DFT results

1. CCHCH2CHCCH2CH2CHO/Ir(111): r2SCAN+rVV10//rev-vdW-DF2 (remark: the same calculation in rev-vdW-DF2 missed its lab check) ΔE_f (vs. CH4(g), H2O(g), H2(g)) 7.09 eV
2. SiH3SiH2 adsorbed on (CH3)3CN-precovered Mo(110) with 1.7 (CH3)3CN per nm², slab cell with a surface area of 1.75 nm²: rev-vdW-DF2 (remark: this method missed its lab check on clean surfaces) formation energy with SiH4(g) and H2(g) as reference states -2.38 eV
3. O interstitial in amorphous InGaZnO4 (cooling rate 3 K/ps), at a site where it rests at charge 0 as a peroxide ion, with O bonded to Ga at 1.93 Å, Ga at 1.94 Å, and O bonded to In at 2.25 Å, Zn at 2.38 Å, Fermi level at the conduction band minimum, against ½O2: HSE06 (remark: a learned potential made the glass; not checked against measurements, and a related check on crystals missed; one site in one model) formation energy at charge 0 1.01 eV, formation energy at charge -2 -0.59 eV
4. SiH2OH/Ru(10-15): rev-vdW-DF2 (remark: this method missed its lab check; a bond is so stretched that an adsorbate may be little more than its pieces; some starts fell apart, so it may be short-lived) ΔE_f (vs. H2O(g), SiH4(g), H2(g)) -3.20 eV
5. RhCl(CO) adsorbed on CO-precovered Rh(111) with 6.0 CO per nm², slab cell with a surface area of 1.01 nm²: optB88-vdW//rev-vdW-DF2 (remark: the same calculation in rev-vdW-DF2 missed its lab check on clean surfaces) E_f [Rh(s)/CH4(g)/H2O(g)/HCl(g)/H2(g) references] 0.50 eV, shift in adsorption energy vs. the clean surface (positive if weaker) 0.25 eV